DFT results

| crystal | space group | theory | k (film, λ = 248 nm) | n_film(248 nm) |
|---|---|---|---|---|
| MgRu2O8 | P1 | r²SCAN with the gap of HSE06, with independent particles | 0.75 | 1.99 |
| 2H-LiNbS2 | - | r²SCAN with the gap of HSE06, with independent particles | 1.42 | 3.44 |
| Na3GaP2 | Ibam | r²SCAN+rVV10 with the gap of HSE06, with independent particles | 2.01 | 2.58 |
| La3NiRh2P3 | P6_3/mmc | r²SCAN, with independent particles | 1.69 | 2.27 |
| Hg2ZnTe3 | Cc | r²SCAN with the gap of HSE06, with independent particles | 1.76 | 2.46 |
| BaSrTi2O6 | P4/mmm | r²SCAN with the gap of HSE06, with independent particles | 0.86 | 2.89 |
| La2NiOs3 | R-3m | r²SCAN, with independent particles | 2.94 | 1.90 |
| Li2AgIn2AlTe6 | I-42d | r²SCAN with the gap of HSE06, with independent particles | 1.68 | 2.75 |
| Au3Si4P4H | Cmc2_1 | r²SCAN with the gap of HSE06, with independent particles | 2.73 | 3.29 |
| Al2MoO6 | P4_2/mnm | r²SCAN+U with the gap of HSE06, with independent particles | 1.60 | 1.63 |
| Cu4Co3AlO8 | R-3m | r²SCAN+U with the gap of HSE06, with independent particles | 1.71 | 2.77 |
| Na4In3AlTe8 | P-4 | r²SCAN+rVV10 with the gap of HSE06, with independent particles | 1.62 | 2.72 |
| BaBi3O4TeI | Pmn2_1 | r²SCAN with the gap of HSE06, with independent particles | 1.55 | 2.41 |
| V2WO8 | Pmmn | r²SCAN+U with the gap of HSE06, with independent particles | 1.07 | 2.78 |
| Cu3Co2RhO6 | C2/m | r²SCAN+U with the gap of HSE06, with independent particles | 1.04 | 3.06 |
| KBaPb2Hf2TiTaS12 | P-1 | r²SCAN with the gap of HSE06, with independent particles | 1.63 | 2.73 |